First-principles data

## Cd1 Se2 Te2 Zn3 [Pmm2]
MACE-MPA-0 (machine-learned potential) results
atomic volume: 28.2 A^3/atom